{"compound": "HgCd5Se5Te", "space_group": "No. 156", "system": "point defect V_Cd⁰ (site 1 of 5), 36-atom supercell, elemental reference states", "method": "PBE", "remark": "doubtful: it includes the strain energy of another functional's geometry", "E_f [eV]": 1.6}
{"compound": "ordered SnS1.5Se0.5", "space_group": "No. 156", "system": "point defect H_i⁰, 24-atom supercell, elemental reference states", "method": "LDA", "E_f [eV]": 0.1}